Computed values

Boltzmann equation in r²SCAN+rVV10 gives MgSi2P2Cl2 in R-3m, no. 166 (temperature: 300) an isotropic average of the lattice thermal conductivity tensor at 300 K (Boltzmann transport, r2SCAN meta-GGA) of 28.77 W m⁻¹ K⁻¹, a 300 K lattice thermal conductivity (LTC) in the lowest-κ direction from r2SCAN Boltzmann transport calculations of 1.23 W m⁻¹ K⁻¹, a lattice thermal conductivity anisotropy κ_max/κ_min at 300 K (dispersion-corrected r2SCAN) of 34.6 and a fractional contribution of intermode tunnelling to κ_ph at T = 300 K from the phonon Boltzmann equation in r2SCAN of 0.00 %. Boltzmann equation in r²SCAN+rVV10 gives SrThAsP in F-43m, no. 216 (temperature: 300, grain: 50) an isotropic average of the lattice thermal conductivity tensor at 300 K (Boltzmann transport, r2SCAN meta-GGA) of 6.36 W m⁻¹ K⁻¹, a 300 K lattice thermal conductivity (LTC) in the lowest-κ direction from r2SCAN Boltzmann transport calculations of 6.36 W m⁻¹ K⁻¹, a max-to-min anisotropy ratio of the phonon thermal conductivity at 300 K from r²SCAN BTE calculations of 1.00, an average relative linewidth ⟨Γ/ω⟩ at 300 K from the r2SCAN phonon Boltzmann equation of 0.91 %, a fractional contribution of intermode tunnelling to κ_ph at T = 300 K from the phonon Boltzmann equation in r2SCAN of 2.17 % and an orientationally averaged lattice contribution to the thermal conductivity for a crystallite size of 50 nm at 300 K (vdW-corrected r2SCAN) of 2.2 W m⁻¹ K⁻¹.